Calculated properties

When Ti4Ag7Au (I4mm) is calculated with DFT-r2SCAN (remark: doubtful: the cell and its end members may not have kept one structure), the formation energy referenced to the P4/nmm phases of TiAg2 and TiAu2 is 14.28 meV/atom.
We ran DFT-PBEsol on In2B2As3Sb (P1) and found that its mean atomic volume is 21 Å^3/atom.
When a sheet of WMoSSe3 is calculated with HSE06+SOC (remark: doubtful), the E_vac − E_VBM is 5.8 eV.
We ran DFT-r2SCAN on a (1 0 0)-oriented surface of CaRuBN (P4/nmm) (3.6 Å film) and found that its D(E) averaged from about 0.2 eV below to about 0.2 eV above E_F is 1.002 states/eV per atom.
When a (1 0 0)-oriented surface of HfIr2In (I4/mmm) (8.6 Å film) is calculated with optB88-vdW, the D(E) averaged from about 0.2 eV below to about 0.2 eV above E_F is 0.524 states/eV per atom.
When the (100) surface of NaIBr3 (P-1) (11.1 Å film) is calculated with DFT-PBEsol, the E_vac − E_VBM is 6.3 eV.
We ran DFT-HSE06 on CuIn2Te4 (P-42m) and found that its D(E) averaged from about 0.4 eV below to about 0.4 eV above E_F is 0.511 states/eV per atom.
We ran DFT-PBEsol on Ca2AuGa (Amm2) and found that its mean atomic volume is 25 Å^3/atom.
We ran mTASK on a neutral Br vacancy (site 1 of 3) in Rb3Mn2Br7 (I4/mmm) (24-atom cell) (remark: not the ground state) and found that its maximum local spin moment is 4.762 μB.
We ran DFT-r2SCAN on the (10-10) surface of Mg4Au3In (R-3m) (4.1 Å film) and found that its calculated bandgap energy is 0.0 eV.
When a (1 0 0)-oriented surface of MgNiSi (P4/nmm) (3.8 Å film) is calculated with DFT-HSE06 (remark: doubtful), the work function φ is 4.2 eV.
We ran DFT-r2SCAN on Ni at the Zn position in hexagonal zinc telluride (P6_3mc) (1 in 18) and found that its total spin magnetic moment of the cell is 2 μB and its maximum local spin moment is 1.211 μB.
We ran optB88-vdW on the (110) surface of CdHgS2 (I-42d) (8.3 Å film) and found that its electron affinity is 4.7 eV.
We ran DFT-HSE06 on Ti3Mo3Al2 (R32) and found that its D(E) averaged from about 0.4 eV below to about 0.4 eV above E_F is 0.722 states/eV per atom.
When a (1 0 0)-oriented surface of LaIrRhSnP (P4/nmm) (8.2 Å film) is calculated with r2SCAN+SOC, the D(E) averaged from about 0.2 eV below to about 0.2 eV above E_F is 0.605 states/eV per atom.
We ran DFT-HSE06 on Pb at the vanadium position in CaV2O5 (P2_1/m) (1 in 8) and found that its substitution energy E_sub is 7.3 eV.
We ran BEEF-vdW on a (0 0 1)-oriented surface of La3PAs2 (Immm) (12.9 Å film) and found that its calculated bandgap energy is 0.0 eV.
We ran DFT-PBEsol on Ba4As2Se (Fd-3m) and found that its mean atomic volume is 44 Å^3/atom.
We ran r2SCAN+D3(BJ)-ATM+SOC on Ta3VW4 (P4/mmm) and found that its calculated bandgap energy is 0.0 eV.
We ran DFT-PBEsol on Zr at the Hf position in Al4Hf2NbC6 (R-3m) (1 in 8) and found that its substitution energy E_sub is 0.1 eV.
When AuAg3 (C2/m) is calculated with DFT-PBEsol, the D(E) averaged from about 0.2 eV below to about 0.2 eV above E_F is 0.243 states/eV per atom and the avg. Fermi velocity v_F is 12.33 10⁵ m/s.
We ran MS-B86bl on Zr4PtCu (P4/mmm) and found that its calculated bandgap energy is 0.0 eV.
We ran DFT-PBEsol on Au at the Pd position in PdNi7 (Fm-3m) (1 in 4) (remark: doubtful) and found that its total spin magnetic moment of the cell is 18.05 μB.
We ran DFT-HSE06 on Au at the Cu position in chalcostibite copper antimony disulphide (1 in 8) and found that its calculated largest eigenvalue gap in the neighborhood of the Fermi level is 1.521 eV and its calculated energy gap between occupied and unoccupied states is 1.521 eV. Experimentally, undoped CuSbS2 (Pnma) has a band gap of 1.5 eV.